First-principles data

ferroelectric LiTaO3 (R3c), +2.25% biaxial strain in the (0001) plane, other dimensions held by PBEsol → frequency of the lowest Γ-point optical mode (negative values denote imaginary frequencies) 131.9 cm⁻¹
trigonal InGaAlP3 (P3m1) by GFN1-xTB (tight binding) → frequency of the lowest Γ-point optical mode (negative values denote imaginary frequencies) 49.98 cm⁻¹
CdZnSeTe (P3m1), -1% biaxial strain in the (0001) plane by Stillinger-Weber (force field) → frequency of the lowest Γ-point optical mode (negative values denote imaginary frequencies) 69.08 cm⁻¹
tetragonal LiInO2 (P4/nmm), under biaxial strain of -0.75% in the (001) plane by PBE+D3(BJ) → frequency of the lowest Γ-point optical mode (negative values denote imaginary frequencies) 60.36 cm⁻¹
orthorhombic ZrTi3O8 (Cmmm), [100]–[010] shear strain: +4.5% by SevenNet-l3i5 (machine-learned potential) → frequency of the lowest Γ-point optical mode (negative values denote imaginary frequencies) -139.9 cm⁻¹
Co2GaAl (P4/mmm) by PBE → frequency of the lowest Γ-point optical mode (negative values denote imaginary frequencies) 184.2 cm⁻¹
tetragonal Na2SnPbI6 (P4/mmm), at 6 GPa by PET-OMAD-S (machine-learned potential) → frequency of the lowest Γ-point optical mode (negative values denote imaginary frequencies) -67.88 cm⁻¹
tetragonal Sc3GaAlN5 (I4mm) by PBEsol → frequency of the lowest Γ-point optical mode (negative values denote imaginary frequencies) 89.43 cm⁻¹
monoclinic Al5PAs2Sb2 (Cm) by MACE-MPA-0 (machine-learned potential) → frequency of the lowest Γ-point optical mode (negative values denote imaginary frequencies) 59.41 cm⁻¹
hexagonal KTiPBr2 (P-6m2) by PBEsol → frequency of the lowest Γ-point optical mode (negative values denote imaginary frequencies) 73.50 cm⁻¹
tetragonal MgZnO2 (P4/mmm) by LDA → frequency of the lowest Γ-point optical mode (negative values denote imaginary frequencies) 189.2 cm⁻¹, average high-frequency dielectric constant 4.145
alpha-quartz SiO2 (P3221), at 3 GPa by LDA → frequency of the lowest Γ-point optical mode (negative values denote imaginary frequencies) 143.8 cm⁻¹, average high-frequency dielectric constant 2.633, direction-averaged n(0) 1.623, double refraction (ne − no) 0.012; vs measured: SiO2 (quartz (amethyst), P3121) at ambient pressure: size of the birefringence 0.009 (single crystal); SiO2 (quartz, P3121) at ambient pressure: refractive index 1.54 (rounded); SiO2 (α-quartz, P3121) at ambient pressure: electronic permittivity 2.4
rhombohedral SnCdSTe (R3m), lattice fixed to that of PbCdSTe by PET-OMat-S (machine-learned potential) → frequency of the lowest Γ-point optical mode (negative values denote imaginary frequencies) 50.30 cm⁻¹
WMoTe4, atomically thin sheet, strained +2.4% along both in-plane axes by PET-MAD-S 1.6 (machine-learned potential) → frequency of the lowest Γ-point optical mode (negative values denote imaginary frequencies) 66.09 cm⁻¹
MoSSe (P-6m2), +1.5% biaxial strain in the (0001) plane by LDA → frequency of the lowest Γ-point optical mode (negative values denote imaginary frequencies) 31.33 cm⁻¹
cubic Ge (Ia-3) by PBEsol → frequency of the lowest Γ-point optical mode (negative values denote imaginary frequencies) 72.68 cm⁻¹
Lu2PCl2Br (P2/m) by PBE+D3(BJ) → frequency of the lowest Γ-point optical mode (negative values denote imaginary frequencies) -52.88 cm⁻¹
Al3PAsSb (P3m1), at 2 GPa by PBE → frequency of the lowest Γ-point optical mode (negative values denote imaginary frequencies) 52.60 cm⁻¹
FeS, sheet by r2SCAN → frequency of the lowest Γ-point optical mode (negative values denote imaginary frequencies) 254.9 cm⁻¹
Pb3Se2Te (I4/mmm) by PET-OMat-S (machine-learned potential) → frequency of the lowest Γ-point optical mode (negative values denote imaginary frequencies) -31.42 cm⁻¹
triclinic ScTaO4 (P-1) by SevenNet-l3i5 (machine-learned potential) → frequency of the lowest Γ-point optical mode (negative values denote imaginary frequencies) 104.8 cm⁻¹
rutile SnO2 (P42/mnm), under biaxial strain of +2.4% in the (001) plane by rigid-ion Morse (force field) → frequency of the lowest Γ-point optical mode (negative values denote imaginary frequencies) 166.5 cm⁻¹
wurtzite InSb (P63mc) by PBE+D3(BJ) → frequency of the lowest Γ-point optical mode (negative values denote imaginary frequencies) 26.29 cm⁻¹
Pb2FeI6 (Fm-3m) by SevenNet-l3i5 (machine-learned potential) → frequency of the lowest Γ-point optical mode (negative values denote imaginary frequencies) -71.66 cm⁻¹
TiCr3N2 (Imm2) by PET-OMat-S (machine-learned potential) (remark: doubtful: it relaxed to a cell whose proportions differ from the given one's by over 8%) → frequency of the lowest Γ-point optical mode (negative values denote imaginary frequencies) -134.2 cm⁻¹
orthorhombic Mg3ZnS3Se (Pmm2), under biaxial strain of -1% in the (001) plane by PBEsol → frequency of the lowest Γ-point optical mode (negative values denote imaginary frequencies) 57.28 cm⁻¹, average high-frequency dielectric constant 4.737, direction-averaged n(0) 2.176
Pb2Si2Ge3C (Fmm2) by PET-OMat-S (machine-learned potential) → frequency of the lowest Γ-point optical mode (negative values denote imaginary frequencies) -44.00 cm⁻¹
monoclinic Li4TiCO6 (C2) by MACE-MPA-0 (machine-learned potential) → frequency of the lowest Γ-point optical mode (negative values denote imaginary frequencies) -56.44 cm⁻¹
hexagonal Ta2AsP (P-6m2), ε_[11-20] = +2%, uniaxial by SevenNet-0 (machine-learned potential) → frequency of the lowest Γ-point optical mode (negative values denote imaginary frequencies) 106.2 cm⁻¹
hexagonal HfVN2 (P-6m2) by PBEsol → frequency of the lowest Γ-point optical mode (negative values denote imaginary frequencies) 157.9 cm⁻¹
trigonal In2Ga2SSe3 (P3m1), under biaxial strain of -2% in the (0001) plane by PBE+D3(BJ) → frequency of the lowest Γ-point optical mode (negative values denote imaginary frequencies) 19.17 cm⁻¹
orthorhombic BaPO2I (Cmcm) by SevenNet-0 (machine-learned potential) → frequency of the lowest Γ-point optical mode (negative values denote imaginary frequencies) -441.3 cm⁻¹